Computed values

Ru2NiGeSi2 (space group P4/mmm)
functional: DFT (r2SCAN)
E_f: -0.36 eV per atom

Co2NiB (space group I-4)
functional: PBEsol+DMFT
largest screened d-shell local moment in the paramagnetic phase: 0.703 μB
largest instantaneous d-shell moment m_inst: 1.570 μB
quasiparticle mass enhancement: 1.908

Cd5MgTe6 (space group P-4m2), arsenic incorporated on the tellurium sublattice (AsTe) (site 1 of 3), substituted fraction x = 1/12
functional: DFT (PBEsol)
ΔE_sub: 1.52 eV

Sc2Rh5GaB2 (space group P4/mbm), neutral B-on-Ga antisite, 40-atom cell, from the pure elements
functional: SevenNet-l3i5 (machine-learned potential)
E_form: 2.02 eV

Nb2S6W (space group C2/m)
functional: PET-MAD-S 1.6 (machine-learned potential)
remark: doubtful: it includes the strain energy of another functional's geometry
E_f: -1.04 eV per atom

GaHf2N(11-20) surface (space group R3m), 4.8 Å slab
functional: hybrid DFT (HSE06)
remark: doubtful: it includes the strain energy of another functional's geometry
surface energy: 2.00 J m-2

AgAu3(100) surface (space group I4/mmm), 4.1 Å slab
functional: HISS
remark: doubtful
E_vac − EF: 4.89 eV

PtSe6V2 (space group C2/m), two-dimensional (2D) nanosheet, layer count 1
functional: r²SCAN+D3(BJ)
magnetic moment per atom: 0.26 μ_B/atom

Ge2Mg3 (space group P43212)
functional: MACE-MPA-0 (machine-learned potential)
remark: doubtful: it relaxed to a cell whose proportions differ from the given one's by over 8%
E_f: -0.13 eV per atom

NbO5V (space group Pnma), zirconium incorporated on the vanadium sublattice (Zr_V), substituted fraction x = 1/4
functional: HLE16
remark: doubtful: the moment doesn't fit the electron count, so bands are partly filled on this k-mesh
net spin magnetisation per cell: 0.601 μB
highest spin magnetic moment among all atomic sites: 0.251 μB

AuLa2Rh2 (space group P4/mbm)
functional: SevenNet-l3i5 (machine-learned potential)
E_f: -0.75 eV per atom

Mn2VZn(110) surface (space group P4/mmm), 6.2 Å slab
functional: DFT (PBEsol)
remark: doubtful
mean distance to the closest neighbouring atom: 2.461 Å
separation of the film's two opposite outermost atomic planes: 4.353 Å
minimum atomic pair distance r_min: 2.418 Å

Co3Fe2Ni2Pt (space group Cmmm)
functional: hybrid DFT (HSE06)
remark: doubtful: the cell isn't fully relaxed
E_f: -0.28 eV per atom

B4WY(010) surface (space group Pbam), 17.4 Å slab
functional: DFT (PBEsol)
calculated energy band gap: 0.00 eV

CuF6Fr2 (space group Fm-3m)
functional: r²SCAN+rVV10
spin polarization near the Fermi level: 99.60 %
highest spin magnetic moment among all atomic sites: 0.623 μB

Cl2PSbSr4 (space group P2/m)
functional: DFT (PBEsol)
remark: doubtful
effective mass of electrons: 0.37 mₑ

Mg2S5Se3Ta4 (space group Pm)
functional: hybrid DFT (HSE06)
calculated energy band gap: 0.73 eV

As6Ga5In3P2 (space group P1), magnesium incorporated on the indium sublattice (MgIn) (site 3 of 3), substituted fraction x = 1/6
functional: hybrid DFT (HSE06)
remark: doubtful: it includes the strain energy of another functional's geometry
ΔE_sub: 0.33 eV

BFe6Ge2 (space group P-62m), neutral iron vacancy (VFe) (13-fold site), supercell of 27 atoms
functional: DFT (PBEsol)
average outward breathing displacement of the defect's nearest neighbours: -0.030 Å
largest host-atom relaxation distance: 0.116 Å

CuO3Sr2 (space group Immm)
functional: DFT (r2SCAN)
average DOS within approximately ±0.4 eV of the Fermi level: 0.121 states/eV per atom

AuAg2S2 (space group I4/mmm)
functional: r²SCAN+SOC
average DOS within approximately ±0.2 eV of the Fermi level: 0.208 states/eV per atom

ordered Mg0.5Zn0.5Te, (110) slab, t ≈ 11 Å, outermost Te atoms replaced with Se
functional: DFT-LDA
ionization potential (IP): 5.72 eV

ClCsO3(11-20) surface (space group R3m), 6.3 Å slab
functional: DFT-LDA
remark: doubtful: it includes the strain energy of another functional's geometry
surface energy: 0.22 J m-2

MgPb3S4(11-20) surface (space group R-3m), 4.0 Å slab
functional: HISS
calculated direct band gap: 3.419 eV